{"formula": "Fe2AgLiO4", "sg": "P2/m", "xc": "DFT (PBE)", "remark": "doubtful", "heat of formation [eV atom⁻¹]": -1.03}
{"formula": "elpasolite BiNaCs2F6", "xc": "DFT (PBEsol)", "remark": "without LO-TO splitting", "highest Γ-point phonon frequency [1/cm]": 451}
{"formula": "CaCN2", "sg": "R-3m", "case": "+2.4% [11-20] uniaxial strain", "xc": "HSE06@PBE", "calculated smallest valence-to-conduction band gap at the same k-point [eV]": 5.394}
{"formula": "MnLiAsO4", "sg": "I-4", "case": "+1.6% [001] uniaxial strain", "xc": "DFT (PBE)", "average lateral strain [%]": -0.703}
{"formula": "wurtzite CdS", "sg": "P63mc", "xc": "DFT (PBE)", "lowest zone-center optical phonon frequency (negative if imaginary) [1/cm]": 43.66}
{"formula": "VPbS2", "sg": "P63/mmc", "case": "-2% biaxial strain in the (11-20) plane", "xc": "rev-vdW-DF2", "mean atomic volume [A^3/atom]": 19.9}
{"formula": "Ba4PbSn5O15", "sg": "P4/mmm", "xc": "MACE-MPA-0 (machine-learned potential)", "mean atomic volume [A^3/atom]": 14.5}
{"formula": "Si5C3", "sg": "P-43m", "case": "ε_biax = +3% in the (001) plane", "xc": "Tersoff (force field)", "lowest zone-center optical phonon frequency (negative if imaginary) [1/cm]": 300.3}